Relaxed structures from a DFT study of As substituting for Si at the coincidence interface of tetragonal MoSi2(110) with O-terminated α-quartz SiO2(0001)

They can include metastable forms and reference structures, such as a clean host or a free molecule. Learned potentials proposed many of the starting structures, and made any amorphous part.

A periodic cell (AsMo47O84Si128), relaxed in r2SCAN with the first 48 atoms held:
260
Lattice="13.5521 0 0 6.7438 11.755 0 -0.2335 0.089 22.9267" pbc="T T T"
Si 16.516 5.208 0.252
Si 14.206 8.975 0.281
Si 16.353 10.419 0.336
Si 7.395 2.476 0.444
Si 11.933 5.32 0.374
Si 7.378 5.059 0.493
Si 9.69 6.48 0.521
Si 7.354 10.395 0.459
Si 11.919 10.469 0.474
Mo 9.691 11.632 0.635
Si 2.939 2.711 0.666
Mo 9.672 3.852 0.741
Mo 14.16 3.919 0.703
Mo 7.372 7.801 0.739
Mo 16.52 7.82 0.676
Mo 18.681 11.581 0.721
Si 5.207 1.284 0.845
Mo 5.17 3.839 0.82
Si 14.221 6.475 0.783
Mo 11.906 7.844 0.814
Mo 14.148 11.671 0.774
Si 9.551 1.259 0.918
Si 5.196 6.381 0.853
Si 9.777 9.135 0.862
Si 18.684 9.075 0.961
Si 13.561 1.619 1.105
Si 11.735 5.017 20.385
Si 16.52 6.663 20.63
Si 7.005 3.799 20.745
Si 12.997 10.16 20.708
Si 10.858 0.272 20.845
Si 2.146 1.629 20.866
O 11.549 3.495 20.899
Si 7.978 8.313 20.953
O 2.802 5.294 21.49
O 13.618 8.91 21.526
O 2.365 0.235 21.636
O 16.378 7.924 21.607
O 7.434 2.557 21.688
O 6.739 5.064 21.739
O 11.591 6.006 21.662
O 17.234 10.795 21.851
O 12.468 11.173 21.883
O 11.331 1.356 22
O 8.478 7.139 22.009
O 7.2 9.367 21.969
O 1.94 2.75 22.056
Si 11.523 3.014 22.494
Si 4.03 0.563 2.939
Mo 1.8 1.883 2.883
Si 8.576 3.205 2.909
Si 13.05 3.307 2.926
Si 6.303 4.482 2.927
Si 10.806 4.502 2.854
Si 15.311 4.53 2.894
Mo 8.555 5.829 2.94
Si 10.821 7.131 2.939
Si 15.356 7.148 2.92
Si 8.514 8.411 2.934
Si 13.062 8.454 2.913
Si 8.55 11.036 2.892
Si 13.071 11.02 2.902
Si 17.548 11.033 2.885
Si 8.534 0.552 3.006
Mo 6.289 1.892 3.01
Mo 10.836 1.87 2.988
Si 4.048 3.229 2.963
Mo 4.038 5.831 3.011
Mo 13.074 5.841 2.959
Si 6.312 7.116 2.976
Si 17.537 8.421 3.019
Mo 6.296 9.727 3.018
Mo 10.786 9.745 3.019
Mo 15.327 9.729 3.007
Si 13.07 0.472 3.067
Si 5.188 1.246 5.188
Si 0.67 1.257 5.209
Si 9.717 1.257 5.204
Si 2.894 2.547 5.186
Si 7.435 2.552 5.222
Si 11.94 2.558 5.215
Mo 14.203 3.844 5.192
Mo 5.166 3.859 5.225
Mo 9.693 3.858 5.204
Si 7.444 5.164 5.191
Si 11.943 5.168 5.204
Si 16.452 5.17 5.223
Si 9.664 6.45 5.176
Si 5.149 6.463 5.212
Si 14.179 6.465 5.179
Mo 7.418 7.771 5.24
Mo 11.934 7.77 5.218
Mo 16.451 7.771 5.248
Si 5.163 9.082 5.241
Si 9.679 9.082 5.201
Si 14.203 9.093 5.193
Si 7.405 10.364 5.245
Si 11.93 10.382 5.223
Si 16.432 10.376 5.211
Mo 9.649 11.71 5.205
Mo 14.18 11.696 5.234
Mo 18.704 11.685 5.245
Si 4.031 0.575 7.431
Si 10.811 7.108 7.442
Si 15.323 7.136 7.44
Si 8.565 0.61 7.462
Si 13.052 0.609 7.474
Mo 1.771 1.901 7.452
Mo 6.303 1.895 7.465
Mo 10.811 1.926 7.462
Si 4.05 3.214 7.456
Si 8.576 3.21 7.502
Si 13.061 3.203 7.527
Si 6.294 4.5 7.477
Si 10.817 4.484 7.525
Si 15.324 4.499 7.519
Mo 4.024 5.824 7.469
Mo 8.556 5.79 7.478
Mo 13.081 5.803 7.472
Si 6.298 7.117 7.503
Si 8.555 8.401 7.489
Si 13.063 8.432 7.47
Si 17.61 8.458 7.541
Mo 6.286 9.709 7.522
Mo 10.792 9.727 7.457
Mo 15.314 9.752 7.485
Si 8.527 11.03 7.451
Si 13.052 11.049 7.497
Si 17.579 11.051 7.511
Si 5.109 1.254 9.642
Si 2.925 2.453 9.645
Mo 5.141 3.854 9.608
Mo 11.975 7.746 9.649
Mo 9.564 11.659 9.642
Si 9.766 1.29 9.72
Si 14.13 1.324 9.668
Si 7.369 2.569 9.74
Si 7.462 5.09 9.727
Si 9.732 6.426 9.684
Si 5.16 6.459 9.724
Si 14.188 6.459 9.699
Mo 7.486 7.694 9.729
Mo 16.437 7.832 9.688
Si 9.778 9.005 9.741
Mo 14.122 11.739 9.7
Mo 18.683 11.73 9.653
Mo 14.302 3.831 9.785
Mo 9.733 3.854 9.771
Si 12.045 5.075 9.75
Si 2.959 5.241 9.754
Si 14.19 9.147 9.767
Si 11.845 10.374 9.75
Si 16.403 10.497 9.763
As 7.28 10.289 9.898
Mo 18.575 9.104 10.25
Mo 11.918 2.509 10.797
Si 6.75 0.555 11.924
O 10.062 3.662 11.937
Si 15.625 3.967 11.858
Si 7.657 6.716 11.926
Si 16.629 8.757 11.928
Si 8.947 11.419 11.932
Si 12.3 7.599 11.975
O 3.519 3.255 12.328
O 5.402 1.299 12.513
O 18.241 8.774 12.534
O 12.479 2.019 12.606
O 0.858 0.104 12.737
O 8.77 5.849 12.736
O 13.587 7.001 12.775
O 6.345 6.673 12.934
O 15.765 9.663 12.948
O 9.61 10.27 12.851
O 15.31 4.952 13.118
O 11.33 8.165 13.146
O 7.641 0.24 13.247
Si 9.442 4.425 13.217
Si 4.499 2.395 13.321
Si 13.377 1.069 13.556
Si 5.55 7.897 13.638
Si 14.352 6.047 13.838
Si 10.464 9.339 13.839
O 8.239 3.608 14.006
Si 15.232 10.809 13.961
O 5.554 3.363 14.066
O 3.49 1.598 14.309
O 10.616 4.806 14.28
O 6.681 8.851 14.302
O 12.387 0.147 14.455
O 14.373 1.914 14.538
O 11.522 10.319 14.562
O 13.231 5.284 14.696
O 15.338 6.979 14.724
O 4.456 7.325 14.664
O 16.5 11.467 14.671
O 9.377 8.603 14.768
Si 6.915 3.526 14.956
O 14.2 10.094 14.969
Si 2.238 1.84 15.328
Si 11.767 5.106 15.369
Si 7.888 8.706 15.39
Si 17.874 11.766 15.46
Si 16.7 7.095 15.596
Si 12.733 10.245 15.637
O 6.729 4.885 15.812
O 6.997 2.259 15.973
O 2.449 3.265 16.031
O 11.416 6.475 16.17
O 7.644 7.344 16.182
O 10.899 1.395 16.251
O 7.854 9.996 16.336
O 2.28 0.621 16.387
O 11.903 3.858 16.384
O 3.376 5.723 16.404
O 12.494 8.926 16.505
O 18.14 10.53 16.475
O 12.67 11.612 16.475
O 16.56 8.377 16.569
Si 7.269 5.958 16.891
Si 6.559 1.195 17.118
Si 2.708 4.431 17.11
Si 11.321 2.608 17.22
Si 11.952 7.587 17.216
Si 8.483 11.137 17.278
Si 17.354 9.49 17.446
O 8.623 5.365 17.541
O 14.829 4.859 17.726
O 7.914 0.767 17.908
O 9.999 3.117 18.006
O 6.106 6.299 17.962
O 13.232 7.004 18
O 5.398 1.801 18.072
O 12.474 2.06 18.216
O 3.742 3.888 18.213
O 10.714 8.054 18.158
O 9.702 10.531 18.163
O 7.258 11.645 18.184
O 4.914 8.719 18.344
O 16.251 10.34 18.286
Si 9.351 4.454 18.652
Si 14.172 5.931 18.751
Si 5.561 7.389 19.038
Si 15.337 11.503 18.965
Si 13.246 0.938 19.085
Si 4.538 2.767 19.056
Si 10.347 9.344 19.072
O 10.562 5.318 19.304
O 15.38 6.707 19.473
O 8.218 4.056 19.72
O 13.213 5.123 19.759
O 11.719 9.815 19.775
O 14.138 10.839 19.802
O 9.574 0.619 19.937
O 3.435 1.947 19.921
O 4.432 6.674 19.921
O 6.865 7.811 19.912
O 18.898 11.808 19.91
O 0.761 1.68 20.035
O 5.606 3.507 20.003
O 9.245 8.918 20.182

A periodic cell (AsMo47O84Si128), relaxed in r2SCAN with the first 48 atoms held:
260
Lattice="13.5521 0 0 6.7438 11.755 0 -0.2335 0.089 22.9267" pbc="T T T"
Si 16.516 5.208 0.252
Si 14.206 8.975 0.281
Si 16.353 10.419 0.336
Si 7.395 2.476 0.444
Si 11.933 5.32 0.374
Si 7.378 5.059 0.493
Si 9.69 6.48 0.521
Si 7.354 10.395 0.459
Si 11.919 10.469 0.474
Mo 9.691 11.632 0.635
Si 2.939 2.711 0.666
Mo 9.672 3.852 0.741
Mo 14.16 3.919 0.703
Mo 7.372 7.801 0.739
Mo 16.52 7.82 0.676
Mo 18.681 11.581 0.721
Si 5.207 1.284 0.845
Mo 5.17 3.839 0.82
Si 14.221 6.475 0.783
Mo 11.906 7.844 0.814
Mo 14.148 11.671 0.774
Si 9.551 1.259 0.918
Si 5.196 6.381 0.853
Si 9.777 9.135 0.862
Si 18.684 9.075 0.961
Si 13.561 1.619 1.105
Si 11.735 5.017 20.385
Si 16.52 6.663 20.63
Si 7.005 3.799 20.745
Si 12.997 10.16 20.708
Si 10.858 0.272 20.845
Si 2.146 1.629 20.866
O 11.549 3.495 20.899
Si 7.978 8.313 20.953
O 2.802 5.294 21.49
O 13.618 8.91 21.526
O 2.365 0.235 21.636
O 16.378 7.924 21.607
O 7.434 2.557 21.688
O 6.739 5.064 21.739
O 11.591 6.006 21.662
O 17.234 10.795 21.851
O 12.468 11.173 21.883
O 11.331 1.356 22
O 8.478 7.139 22.009
O 7.2 9.367 21.969
O 1.94 2.75 22.056
Si 11.523 3.014 22.494
Si 4.029 0.562 2.942
Mo 1.8 1.884 2.885
Si 8.575 3.204 2.907
Si 13.05 3.307 2.926
Si 6.302 4.482 2.926
Si 10.807 4.503 2.855
Si 15.31 4.529 2.895
Mo 8.556 5.827 2.938
Si 10.821 7.13 2.94
Si 15.355 7.147 2.921
Si 8.514 8.41 2.934
Si 13.061 8.453 2.913
Si 8.551 11.035 2.89
Si 13.07 11.02 2.901
Si 17.549 11.033 2.886
Si 8.533 0.552 3.005
Mo 6.288 1.892 3.01
Mo 10.835 1.872 2.985
Si 4.048 3.229 2.964
Mo 4.036 5.83 3.011
Mo 13.074 5.841 2.963
Si 6.311 7.116 2.976
Si 17.536 8.421 3.018
Mo 6.296 9.726 3.015
Mo 10.787 9.743 3.02
Mo 15.326 9.728 3.007
Si 13.072 0.471 3.065
Si 5.187 1.246 5.186
Si 0.672 1.255 5.208
Si 9.715 1.258 5.2
Si 2.892 2.546 5.189
Si 7.433 2.552 5.22
Si 11.94 2.556 5.213
Mo 14.201 3.848 5.198
Mo 5.164 3.86 5.226
Mo 9.691 3.859 5.205
Si 7.44 5.164 5.189
Si 11.944 5.168 5.21
Si 16.451 5.169 5.228
Si 5.145 6.463 5.211
Si 9.663 6.45 5.178
Si 14.179 6.464 5.183
Mo 7.42 7.767 5.234
Mo 11.936 7.764 5.224
Mo 16.448 7.769 5.249
Si 5.165 9.084 5.237
Si 9.678 9.083 5.202
Si 14.2 9.094 5.193
Si 7.409 10.365 5.244
Si 11.928 10.381 5.224
Si 16.431 10.376 5.207
Mo 9.65 11.708 5.206
Mo 14.178 11.697 5.231
Mo 18.701 11.689 5.236
Si 4.035 0.576 7.424
Mo 1.774 1.895 7.45
Si 10.803 7.109 7.446
Si 15.329 7.143 7.438
Si 8.568 0.609 7.456
Si 13.056 0.601 7.466
Mo 6.304 1.896 7.464
Mo 10.81 1.921 7.453
Si 4.051 3.214 7.462
Si 8.572 3.212 7.498
Si 13.063 3.185 7.519
Si 6.288 4.503 7.479
Si 10.806 4.476 7.516
Si 15.32 4.49 7.538
Mo 4.017 5.822 7.476
Mo 8.549 5.793 7.476
Mo 13.066 5.801 7.51
Si 6.287 7.121 7.489
Si 8.545 8.408 7.486
Si 13.057 8.436 7.48
Si 17.613 8.466 7.542
Mo 6.279 9.71 7.487
Mo 10.795 9.724 7.46
Mo 15.31 9.753 7.481
Si 8.515 11.021 7.482
Si 13.051 11.053 7.497
Si 17.58 11.05 7.497
Si 5.123 1.264 9.644
Mo 5.145 3.856 9.619
Mo 9.589 11.663 9.639
Si 0.608 1.257 9.669
Si 9.761 1.294 9.714
Si 2.923 2.447 9.652
Si 7.375 2.574 9.738
Si 7.443 5.103 9.728
Si 5.144 6.486 9.722
Si 9.662 6.475 9.682
Si 14.256 6.542 9.661
Mo 7.438 7.73 9.72
Mo 11.96 7.748 9.665
Mo 16.457 7.858 9.697
Si 9.724 9.053 9.735
Si 16.419 10.484 9.74
Mo 14.135 11.744 9.693
Mo 18.701 11.705 9.658
Mo 14.3 3.798 9.775
Mo 9.717 3.86 9.778
Si 2.961 5.259 9.792
Si 14.197 9.169 9.775
Si 7.364 10.334 9.768
Si 11.846 10.381 9.754
As 12.075 5.077 9.89
Mo 5.13 9.144 10.232
Mo 11.961 2.383 10.766
Si 2.164 4.004 11.812
Si 6.776 0.56 11.922
O 9.99 3.714 11.926
Si 7.611 6.745 11.918
Si 16.656 8.75 11.928
Si 8.95 11.37 11.908
Si 12.32 7.621 11.993
O 3.576 3.257 12.318
O 5.434 1.294 12.529
O 18.257 8.824 12.538
O 12.519 1.968 12.58
O 8.733 5.907 12.746
O 13.612 6.979 12.745
O 7.621 11.797 12.748
O 9.64 10.221 12.813
O 6.302 6.685 12.927
O 15.773 9.653 12.936
O 15.324 4.933 13.1
O 7.679 0.245 13.236
Si 9.41 4.478 13.215
O 11.38 8.162 13.197
Si 4.523 2.389 13.327
Si 13.401 1.02 13.553
Si 5.54 7.921 13.642
Si 14.364 6.024 13.82
Si 10.472 9.329 13.849
O 8.232 3.648 14.024
Si 15.242 10.798 13.953
O 5.559 3.363 14.089
O 3.502 1.599 14.306
O 10.604 4.85 14.262
O 6.685 8.848 14.314
O 12.391 0.124 14.456
O 14.386 1.877 14.533
O 11.499 10.332 14.586
O 13.228 5.268 14.667
O 15.33 6.962 14.722
O 4.434 7.354 14.658
O 16.506 11.441 14.684
O 9.377 8.591 14.766
O 14.185 10.086 14.938
Si 6.915 3.55 14.974
Si 2.25 1.84 15.323
Si 11.764 5.116 15.349
Si 7.894 8.713 15.399
Si 17.881 11.752 15.465
Si 16.689 7.099 15.596
Si 12.733 10.255 15.634
O 6.716 4.918 15.815
O 7.013 2.293 16.001
O 2.441 3.278 16.009
O 10.907 1.385 16.248
O 11.439 6.487 16.157
O 7.649 7.37 16.222
O 7.873 10.023 16.317
O 2.305 0.642 16.407
O 11.884 3.86 16.358
O 3.381 5.729 16.405
O 12.508 8.944 16.519
O 18.146 10.519 16.485
O 12.694 11.631 16.456
O 16.543 8.378 16.573
Si 7.27 5.97 16.904
Si 6.571 1.208 17.123
Si 2.709 4.432 17.101
Si 11.322 2.61 17.208
Si 11.963 7.595 17.213
Si 8.494 11.152 17.279
O 8.623 5.361 17.54
Si 17.347 9.485 17.451
O 14.832 4.859 17.724
O 7.922 0.773 17.913
O 10.003 3.115 18.002
O 6.106 6.294 17.977
O 13.237 7.007 18.001
O 5.402 1.792 18.081
O 12.482 2.072 18.204
O 3.744 3.877 18.198
O 10.718 8.056 18.15
O 9.703 10.533 18.169
O 7.26 11.652 18.179
O 4.904 8.711 18.349
O 16.25 10.341 18.291
Si 9.353 4.45 18.651
Si 14.174 5.93 18.749
Si 5.558 7.387 19.045
Si 15.337 11.504 18.97
Si 13.246 0.946 19.078
Si 4.539 2.765 19.055
Si 10.349 9.341 19.07
O 10.562 5.316 19.303
O 15.383 6.706 19.471
O 8.219 4.053 19.72
O 13.213 5.124 19.757
O 11.719 9.812 19.777
O 14.135 10.84 19.8
O 9.571 0.62 19.943
O 3.435 1.949 19.922
O 4.435 6.669 19.93
O 6.862 7.815 19.915
O 18.894 11.818 19.902
O 0.761 1.682 20.034
O 5.605 3.51 20.001
O 9.246 8.911 20.18

A periodic cell (AsMo47O84Si128), relaxed in r2SCAN with the first 48 atoms held:
260
Lattice="13.5521 0 0 6.7438 11.755 0 -0.2335 0.089 22.9267" pbc="T T T"
Si 16.516 5.208 0.252
Si 14.206 8.975 0.281
Si 16.353 10.419 0.336
Si 7.395 2.476 0.444
Si 11.933 5.32 0.374
Si 7.378 5.059 0.493
Si 9.69 6.48 0.521
Si 7.354 10.395 0.459
Si 11.919 10.469 0.474
Mo 9.691 11.632 0.635
Si 2.939 2.711 0.666
Mo 9.672 3.852 0.741
Mo 14.16 3.919 0.703
Mo 7.372 7.801 0.739
Mo 16.52 7.82 0.676
Mo 18.681 11.581 0.721
Si 5.207 1.284 0.845
Mo 5.17 3.839 0.82
Si 14.221 6.475 0.783
Mo 11.906 7.844 0.814
Mo 14.148 11.671 0.774
Si 9.551 1.259 0.918
Si 5.196 6.381 0.853
Si 9.777 9.135 0.862
Si 18.684 9.075 0.961
Si 13.561 1.619 1.105
Si 11.735 5.017 20.385
Si 16.52 6.663 20.63
Si 7.005 3.799 20.745
Si 12.997 10.16 20.708
Si 10.858 0.272 20.845
Si 2.146 1.629 20.866
O 11.549 3.495 20.899
Si 7.978 8.313 20.953
O 2.802 5.294 21.49
O 13.618 8.91 21.526
O 2.365 0.235 21.636
O 16.378 7.924 21.607
O 7.434 2.557 21.688
O 6.739 5.064 21.739
O 11.591 6.006 21.662
O 17.234 10.795 21.851
O 12.468 11.173 21.883
O 11.331 1.356 22
O 8.478 7.139 22.009
O 7.2 9.367 21.969
O 1.94 2.75 22.056
Si 11.523 3.014 22.494
Si 4.029 0.561 2.942
Mo 1.8 1.885 2.885
Si 8.574 3.203 2.905
Si 13.051 3.307 2.925
Si 6.302 4.481 2.927
Si 10.807 4.502 2.855
Si 15.312 4.529 2.899
Mo 8.555 5.827 2.935
Si 10.821 7.13 2.939
Si 15.355 7.146 2.924
Si 8.515 8.41 2.935
Si 13.061 8.452 2.916
Si 8.551 11.035 2.891
Si 13.07 11.019 2.901
Si 17.549 11.031 2.886
Si 8.533 0.55 3.004
Mo 6.289 1.891 3.008
Mo 10.835 1.87 2.982
Si 4.047 3.229 2.965
Mo 4.035 5.829 3.012
Mo 13.075 5.841 2.962
Si 6.31 7.115 2.977
Si 17.536 8.419 3.021
Mo 6.297 9.725 3.014
Mo 10.788 9.742 3.019
Mo 15.326 9.726 3.006
Si 13.073 0.47 3.065
Si 5.186 1.243 5.185
Si 0.67 1.254 5.21
Si 9.714 1.253 5.197
Si 2.892 2.544 5.189
Si 7.433 2.55 5.218
Si 11.943 2.554 5.209
Mo 14.2 3.848 5.198
Mo 5.163 3.859 5.224
Mo 9.691 3.858 5.197
Si 2.9 5.168 5.237
Si 7.44 5.163 5.187
Si 11.943 5.165 5.203
Si 5.146 6.461 5.216
Si 9.663 6.451 5.175
Si 14.179 6.463 5.192
Mo 7.419 7.765 5.233
Mo 11.936 7.762 5.222
Mo 16.45 7.768 5.25
Si 5.165 9.081 5.241
Si 9.677 9.082 5.203
Si 14.202 9.09 5.197
Si 7.409 10.363 5.244
Si 11.928 10.38 5.223
Si 16.432 10.373 5.209
Mo 9.647 11.707 5.202
Mo 14.18 11.693 5.226
Mo 18.702 11.686 5.233
Si 4.031 0.574 7.421
Mo 1.768 1.891 7.448
Mo 10.807 1.918 7.439
Si 10.804 7.114 7.45
Si 8.569 0.608 7.455
Si 13.053 0.598 7.466
Mo 6.304 1.892 7.451
Si 4.048 3.203 7.464
Si 8.573 3.204 7.493
Si 13.055 3.184 7.533
Si 6.294 4.499 7.476
Si 10.799 4.477 7.496
Si 15.323 4.486 7.543
Mo 4.017 5.815 7.489
Mo 8.555 5.79 7.47
Mo 13.084 5.814 7.511
Si 6.29 7.116 7.496
Si 15.331 7.141 7.456
Si 8.545 8.405 7.487
Si 13.063 8.44 7.479
Si 17.608 8.463 7.547
Mo 6.277 9.705 7.492
Mo 10.789 9.725 7.454
Mo 15.313 9.751 7.482
Si 8.513 11.019 7.486
Si 13.049 11.05 7.498
Si 17.579 11.047 7.498
Si 5.116 1.259 9.633
Mo 5.164 3.831 9.61
Mo 9.588 11.666 9.638
Mo 18.699 11.681 9.644
Si 14.136 1.237 9.677
Si 9.792 1.277 9.711
Si 2.891 2.456 9.659
Si 7.374 2.558 9.721
Si 11.944 5.015 9.691
Si 7.461 5.095 9.721
Si 9.714 6.435 9.684
Si 5.175 6.472 9.733
Mo 7.462 7.711 9.725
Mo 11.947 7.768 9.658
Mo 16.457 7.852 9.71
Si 9.722 9.046 9.738
Si 11.84 10.381 9.748
Mo 14.132 11.752 9.686
Mo 9.713 3.84 9.771
Mo 14.226 3.781 9.758
Si 3.04 5.231 9.825
Si 14.189 9.205 9.778
Si 7.366 10.32 9.773
Si 16.41 10.49 9.75
As 14.146 6.415 9.865
Mo 5.111 9.124 10.212
Mo 11.966 2.499 10.791
Si 2.227 4.106 11.764
Si 6.772 0.571 11.914
O 10.034 3.673 11.928
Si 7.649 6.739 11.926
Si 16.662 8.759 11.937
Si 8.929 11.411 11.906
Si 12.265 7.627 12.002
O 3.601 3.304 12.315
O 5.433 1.311 12.518
O 18.268 8.813 12.528
O 12.488 2.028 12.604
O 0.845 0.107 12.713
O 8.765 5.871 12.73
O 13.552 7.032 12.804
O 6.348 6.696 12.944
O 9.591 10.283 12.853
O 15.796 9.671 12.95
O 15.302 4.98 13.065
O 7.679 0.255 13.226
Si 9.438 4.446 13.211
O 11.302 8.192 13.169
Si 4.523 2.409 13.318
Si 13.378 1.065 13.552
Si 5.549 7.921 13.642
Si 14.349 6.049 13.82
Si 10.436 9.366 13.857
O 8.247 3.628 14.015
Si 15.239 10.812 13.955
O 5.569 3.361 14.095
O 3.488 1.617 14.283
O 10.622 4.827 14.264
O 6.667 8.868 14.329
O 12.372 0.144 14.438
O 14.37 1.89 14.551
O 4.438 7.339 14.644
O 11.49 10.344 14.587
O 13.241 5.263 14.679
O 15.328 6.975 14.723
O 16.486 11.463 14.707
O 9.357 8.619 14.783
O 14.174 10.094 14.926
Si 6.93 3.543 14.971
Si 2.247 1.847 15.317
Si 11.776 5.115 15.354
Si 7.874 8.727 15.414
Si 17.876 11.767 15.464
Si 16.692 7.102 15.588
Si 12.727 10.26 15.63
O 6.738 4.913 15.81
O 7.026 2.288 16.002
O 2.449 3.278 16.015
O 11.438 6.493 16.148
O 7.636 7.374 16.222
O 10.915 1.4 16.252
O 7.847 10.027 16.345
O 2.312 0.636 16.389
O 11.893 3.873 16.38
O 3.379 5.735 16.404
O 12.506 8.947 16.513
O 18.152 10.534 16.483
O 12.693 11.633 16.46
O 16.558 8.387 16.559
Si 7.271 5.971 16.903
Si 6.573 1.209 17.124
Si 2.71 4.436 17.101
Si 11.322 2.62 17.218
Si 11.962 7.599 17.207
Si 8.496 11.162 17.281
Si 17.356 9.492 17.444
O 8.627 5.375 17.545
O 14.832 4.862 17.724
O 7.922 0.771 17.916
O 9.997 3.121 18.003
O 6.104 6.289 17.976
O 13.235 7.008 17.997
O 5.403 1.8 18.077
O 10.718 8.059 18.147
O 12.476 2.082 18.22
O 3.744 3.885 18.203
O 9.705 10.538 18.168
O 7.272 11.678 18.185
O 4.911 8.713 18.341
O 16.255 10.341 18.288
Si 9.351 4.457 18.652
Si 14.173 5.933 18.748
Si 5.559 7.388 19.041
Si 15.339 11.501 18.969
Si 13.245 0.955 19.086
Si 4.538 2.768 19.054
Si 10.348 9.344 19.068
O 10.561 5.319 19.307
O 15.38 6.707 19.473
O 8.216 4.056 19.719
O 13.212 5.126 19.755
O 11.718 9.812 19.778
O 14.138 10.836 19.801
O 9.572 0.619 19.943
O 3.432 1.948 19.917
O 4.433 6.674 19.928
O 6.863 7.814 19.915
O 18.896 11.816 19.904
O 0.754 1.691 20.048
O 5.603 3.507 20.005
O 9.245 8.913 20.178
